a bilayer of α-In2Se3 (fourfold side up) on α-In2Se3 (fourfold side down) with its upper layer shifted 5/12 of the cell's long diagonal from AbBcA AcBbA stacking, sites lettered from the bottom, anions in capitals, AbBcA BaCcB is at 1/3 by r2SCAN+rVV10 (remark: not checked against measurements; a layer's own planes slip at some shifts, so it may keep its form only by symmetry) → total energy relative to the AbBcA BaCcB stacking 11.27 meV per unit cell, vdW gap d_vdW (atomic plane to atomic plane) 3.135 Å, electrostatic potential offset between vacuum plateaus (top minus bottom) 17.5 mV
gas-phase reaction e + RuBr(CO)₃ → Ru(CO)₃ + Br⁺ + 2e by B2GP-PLYP-D3(BJ)//ωB97X-D3(BJ) (remark: not checked against measurements) → thermochemical threshold Eth(0 K) 14.47 eV
anatase TiO₂:Pb,H (1 Pb replacing Ti, 2 interstitial H, 8-formula-unit cell), most stable configuration found, fully relaxed cell, P2 symmetry, ideal anatase axes with a ≤ b by PBEsol on r2SCAN+rVV10 geometries (remark: this method missed its lab check) → ε∞ along a 6.23, high-frequency dielectric constant along b 6.23, high-frequency dielectric constant along c 5.92
wurtzite GaN with 33.3% Y on the cation sublattice, cell relaxed to zero stress, single Ga₃₂Y₁₆N₄₈ SQS, all units switched together via the layered hexagonal phase by HSE06 on r2SCAN+rVV10 geometries → calculated Eg (at the transition state) 2.25 eV
SiH₂(CH₃)₂ on the (111) surface of copper by r2SCAN+rVV10//rev-vdW-DF2 (remark: the same calculation in rev-vdW-DF2 missed its lab check) → adsorption energy E_ads (negative = bound) -0.83 eV, formation energy relative to CH₄(g), SiH₄(g) and H₂(g) -0.33 eV
WSi₂ (tungsten disilicide) (space group I4/mmm), C11b structure, uniaxial compression along [100], all other stress components relaxed by r2SCAN (remark: past the first instability in r2SCAN) → lateral strain ε_lat normal to the plane containing the load axis and [010] at 12% longitudinal compressive strain 2.5 %, lateral strain ε_lat normal to the plane containing the load axis and [010] at 14% longitudinal compressive strain 3.3 %, lateral strain ε_lat normal to the plane containing the load axis and [010] at 14.5% longitudinal compressive strain 3.5 %
regular Si–O bond near the interface between amorphous SiO₂ and amorphous HfO₂ on top of it, 1.3 Å into the amorphous SiO2 from interface 1, total charge 0, reaction: Si-O + H2O → Si-OH + H-O by HISS + transition-state theory with a kT/h prefactor (remark: one path at one site in one model; not checked against measurements) → log10(kf/s⁻¹) with zero-point energy correction at 125 °C -36.5, log10(kf/s⁻¹) with zero-point energy correction at 400 °C -16.1, base-10 logarithm of the reverse rate constant (s⁻¹) including zero-point energy at 125 °C 0.2, base-10 logarithm of the reverse rate constant (s⁻¹) including zero-point energy at 400 °C 5.6
CaZrO₃ (perovskite), P21/m phase, (001) film, biaxial strain of -2%, a ≤ b in pseudocubic notation by PBEsol (remark: the same calculation in r2SCAN+rVV10 missed its lab check; r2SCAN+rVV10 missed a lab check of how strain shifts anatase's soft mode) → soft TO mode frequency for E ∥ a 206 cm⁻¹, soft TO mode frequency for E ∥ b 82 cm⁻¹, soft-mode frequency ωs in the c direction 114 cm⁻¹, proportion of the ionic dielectric response along a arising from the soft phonon 0.22, b-axis soft-mode contribution normalized to the b-axis ionic dielectric constant 0.42, Δε_soft/ε_ion along c 0.27
wurtzite ZnO with 16.7% Mg on the cation sublattice, zero stress, one Zn₄₀Mg₈O₄₈ special quasirandom structure (SQS), single-domain by LDA (remark: not checked against measurements) → elastic modulus C11 217 GPa, elastic modulus C12 133 GPa, elastic modulus C13 119 GPa, elastic modulus C33 223 GPa, elastic modulus C44 40 GPa
amorphous SiO₂ with 4.1×10¹⁴ OH/cm², reaction [C4H9O3P]H* + Hf(MeCp)2Me(OMe) → [C4H9O3P]Hf(MeCp)2(OMe)* + CH4 (Hf(MeCp)2Me(OMe) = methoxo(methyl)bis(methylcyclopentadienyl)hafnium) at a full inhibitor layer of butylphosphonic acid (bound by BuPO3H2 + OH* → PC4H10O3* + H2O; 3.4 per nm²), 1.45 nm² periodic slab, gas held at 10 Pa by transition-state theory on ωB97M-V//r2SCAN+rVV10 (remark: not checked against measurements; a spectator ligand has slipped on or left its metal; one patch of a glass that a learned potential made; the separated products may be too high; the slab has a lower form; with estimated vibrations) → Arrhenius activation energy for product desorption into the gas phase at 250 °C 0.87 eV, common logarithm of k_des in s⁻¹ for the volatile product at 250 °C 6.2
initially bare Ge(100), with buckled dimers (p(2×2)), after adsorbing 1.6 H per nm², reaction H(g) → H(surface), 1.28 nm² cell by rev-vdW-DF2//r2SCAN+rVV10 (remark: r2SCAN+rVV10 missed its lab check on metals) → cumulative average reaction energy up to this coverage, starting from zero -2.84 eV
AlCl₃ adsorbed on OH-terminated amorphous HfO₂ (6.7 OH nm⁻²), coverage 0.84 × 10¹⁴ cm⁻², molecular state by rev-vdW-DF2//r2SCAN+rVV10 (remark: not checked against measurements; one small patch, and a learned potential made the glass; counts from the monomer, though the vapour can be largely dimers; a bond of the surface opens) → adsorption energy (negative if bound) -2.64 eV
RuAl (ruthenium aluminide) (space group Pm-3m), step running parallel to [011] on Al-terminated (100) terraces, unreconstructed, one layer high, from the vicinal (2 -1 1) surface with terraces 4.2 Å wide, third lowest-energy edge termination in PBEsol at midway chemical potentials, whose least coordinated atom is Ru with 8 neighbours, with 1 fewer Al atom per period than the crystal and its terraces would have, for the Al atom with 8 neighbours within 3.09 Å by PBEsol → outward displacement from the bulk position normal to the vicinal surface -0.09 Å, average change from bulk in the lengths of bonds to neighboring atoms -1.5 %
the gas-phase reaction Al(dmap)(CH3)2 → Al(CH3)2 + dmap, dmap: 1-dimethylamino-2-propoxide by a collision-limit estimate on r2SCAN-D4//PBE0-D3(BJ) with Lindemann falloff (remark: not checked against measurements) → log10 of the upper-bound first-order rate constant (s⁻¹) at 300 °C under 100 Pa of N₂ -27.3
Mo₂C (dimolybdenum carbide) (space group Pbcn) by r2SCAN → bulk modulus from uniform scaling of the cell at fixed fractional coordinates 315 GPa
bare Ru(0001), reaction Ta(NtBu)(NMe2)3 → Ta(NtBu)(NMe2)2* + NMe2* (Ta(NtBu)(NMe2)3 = (tert-butylimido)tris(dimethylamido)tantalum) at a full inhibitor layer of aniline (bound by aniline → C6H6N* + ½ H2; 1.9 per nm²), 1.57 nm² cell, gas at 10 Pa by transition-state theory on rev-vdW-DF2//r2SCAN+rVV10 (remark: not checked against measurements; from a constrained structure, not a true saddle; the product can fall back, so it assumes a further step that takes 1 s; with estimated vibrations) → common logarithm of the net per-site reaction rate in s⁻¹ at 150 °C, competition from other reactions ignored -12.3, common logarithm of the net per-site reaction rate in s⁻¹ at 250 °C, competition from other reactions ignored -12.2, common logarithm of the net per-site reaction rate in s⁻¹ at 350 °C, competition from other reactions ignored -13.2
indium gallium oxide (amorphous, 3 In per 1 Ga), O atom (bonded to 2 In and 1 Ga; 3.98 Å from the defect) at an O vacancy holding one H (charge +1; as H on metal; the missing O was bonded to 1 In and 2 Ga; nearest metals Ga at 2.1 Å, In at 2.3 Å, Ga at 2.7 Å, Ga at 3.3 Å and In at 3.5 Å) by LAK on r2SCAN geometries (remark: such values missed their lab check; a learned potential made the glass; the sign means little, as η is near 1) → ¹⁷O quadrupole coupling constant (C_Q) -4.17 MHz
4H-silicon carbide, vacancy–vacancy defect pair (V_C–V_Si), 4H polytype, charge -3, spin 1/2, on the hexagonal site of C and the quasi-cubic site of Si, about Cs symmetry, nucleus: C with 4 Si at 1.87 to 1.91 Å, 1.87 Å from the atom with the most spin by r2SCAN on HSE06 geometries → Voronoi spin population of the atom 0.031 electrons
TiO₂ in the rutile structure with Ti partially replaced by Ga and W (2 and 1, respectively, in 8 formula units), minimum-energy configuration among those examined, no residual stress, sp. gr. C2, rutile parent-cell axes (a ≤ b) by r2SCAN+rVV10 (remark: not checked against measurements; functionals disagree on whether it's polar; undoped rutile TiO2 comes out much too soft; includes local shifts around the defects) → average polar shift of Ti in the a direction 0.018 Å, polar displacement parallel to b averaged over titanium sites 0.018 Å, avg. Ti polar shift ∥ c 0.000 Å
H-covered Si(110), neutral In atom on Si's site, 1.25 nm² cell by r2SCAN+rVV10 (remark: its k-points omit Γ, so the gap may be too wide) → calculated gap of the thin slab with its surface states (with In in the top atomic layer) 0.13 eV, calculated gap of the thin slab with its surface states (with In in the second atomic layer) 0.12 eV
pristine Mo(110), surface Mo atom (bonded to 10 Mo, and to C of the adsorbate; level with the adsorbate-free surface's top heavy atom; one of 2 alike) beside the adsorbed product of the step ZnEt2 → ZnEt* + Et*, areal coverage of 0.89 per square nanometer by r2SCAN ΔSCF on r2SCAN+rVV10 geometries (remark: its lab check passed, but had no case like this; the product may have lower forms) → Mo 3d5/2 core-electron binding energy (CEBE) from EF on a scale anchored to one measured line 227.75 eV, binding energy offset of the molybdenum 3d5/2 photoemission peak from the substrate's own peak -0.15 eV, Mo 3d5/2 XPS shift due to initial-state effects, measured from the substrate's own peak -0.01 eV, final-state component of the Mo 3d5/2 CLS (referenced to the substrate line) -0.14 eV
zincblende aluminum arsenide, cadmium substitutional on aluminum (Cd_Al) by r2SCAN → Bader charge on Cd for defect charge state q = -1 0.52 e
the gas-phase reaction RuO4 + SiH3OH → RuO3(OSiH3)(OH), second reactant: a molecular model of a lone silanol, in its smallest model; surface modeled: silica by ωB97X-D3(BJ) (remark: a species has a lower, rearranged form) → Ru Hirshfeld charge (product) 1.06 e
α-alumina, tin substitutional on aluminum (Sn_Al), defect charge -1, concentration 1e20 cm⁻³, carrier-phonon scattering not included by PBEsol (partly with r2SCAN force constants) + T-matrix and Boltzmann transport (remark: the same calculation in r2SCAN missed its lab check on dopants that give free carriers) → average phonon-defect scattering rate at 2 THz due to the mass difference only 1.3 ns⁻¹, average phonon-defect scattering rate at 3 THz due to the mass difference only 12 ns⁻¹, average phonon-defect scattering rate at 4 THz due to the mass difference only 120 ns⁻¹, average phonon-defect scattering rate at 6 THz due to the mass difference only 120 ns⁻¹, average phonon-defect scattering rate at 8 THz due to the mass difference only 72 ns⁻¹, average phonon-defect scattering rate at 12 THz due to the mass difference only 39 ns⁻¹